First-principles data

Formula & Space group & System & Method & Remark & Result \\
\hline
H-terminated Ge(111) (one H per surface Ge atom) & - & etch step (*Ge)SiF3 + HCl(g) → *GeH + SiClF3(g) (HCl breaking the last Si-Ge back bond), 1.25 nm² cell & HSE06-D3(BJ)//r2SCAN+rVV10 & not checked against measurements & adsorption energy E$_{ads}$ before reaction (negative = exothermic) -0.22 eV; energy of the separated products relative to the separated reactants -0.40 eV; ΔE$_{rxn}$ from isolated reactants to adsorbed products (before desorption) -0.65 eV; E$_{des}$ of the gaseous product 0.26 eV \\
gaseous RuI2 & - & name: ruthenium diiodide & binary-encounter-Bethe (BEB) theory on G0W0 levels//ωB97X-D3(BJ) & not checked against measurements & maximum total electron ionization cross section σ$_{max}$ 16.9 Å²; electron impact energy at maximum σ$_{ion}$ 57 eV \\
GaAs & - & defect pair of a vacant Ga site and a S substitutional on As (Va$_{\mathrm{Ga}}$–S$_{\mathrm{As}}$), net spin 2 μB at charge 0 and 1 μB at charge -1 & r2SCAN + one-dimensional multiphonon theory with HSE06 coupling & the spin is unsure; depends on the cell's size; from an extrapolated curve; near or past the s-wave limit, so it only shows fast capture; such values missed their lab check badly, and real capture can be far faster & hole-capture cross section of the -1 charge state at 300 K, direct multiphonon process 1.5e-13 cm² \\
[Mn(C$_{3}$H$_{3}$O$_{4}$)(H$_{2}$O)$_{4}$]⁺ dissolved in water & - & octahedral, sextet, ligand bound by 2 carboxyl O, protonated at carboxyl O; ligand, in any protonation state: malonate & ωB97M-V/SMD//B3LYP-D4 with no outer waters & - & smallest Wiberg index between manganese and a coordinated carboxyl oxygen 0.14; highest WBI among the bonds from Mn to the ligand's carboxyl O atoms 0.21; smallest Mn–O(water) Wiberg bond index (WBI) 0.14; largest Mn–O(water) Wiberg bond index 0.15 \\
Ti & #194 & Cl–vacancy complex, Cl next to 5 Ti & PBEsol on rescaled r2SCAN geometries & not checked against measurements & E$_{b}$ of interstitial Cl to the vacancy (no ZPE, E$_{b}$ > 0 for attraction) 1.07 eV; vacancy trap binding energy for the chlorine interstitial (attraction positive, r2SCAN ZPVE included) 1.08 eV \\
GaN & - & defect pair of a Mg substitutional on Ga and a Li substitutional on Ga (Mg$_{\mathrm{Ga}}$–Li$_{\mathrm{Ga}}$), net spin 2 μB at charge -1 and 1 μB at charge -2 & HISS & the pair isn't bound at some charges; such values missed their lab check & vertical emission energy for recombination of a conduction band electron with the defect in charge state -1 1.75 eV; optical ionization energy (vertical) for electron detrapping from charge -2 3.44 eV; vertical photoluminescence energy for hole capture at charge -2 0.62 eV; vertical hole photoionization energy of the defect in charge state -1 2.31 eV \\
C solute atom at the [1$\bar{1}$0]-axis Σ3 symmetric tilt CSL boundary on the (111) plane of bcc Ta & - & substituting on the most compressed Ta site, one solute atom per 0.76 nm² & DFT-r2SCAN & this method missed its lab check; the solute relaxes over 1 Å off that site & segregation energy relative to an interstitial site in bulk Ta (negative = favorable segregation) 0.21 eV \\
HfZrO4 & Pc & F on O's site next to Sc on Hf's site, polar orthorhombic phase, Hf and Zr in alternate (001) planes, charge -1, spin 1/2, on the O site with 2 Hf and 1 Zr at a mean 2.11 Å, about C1 symmetry, nucleus: Zr with 6 O at 2.08 to 2.27 Å and 1 F at 2.34 Å, with the most spin & DD-PBE0 on HSE06 geometries & - & net spin within the atom's Voronoi cell 0.459 electrons \\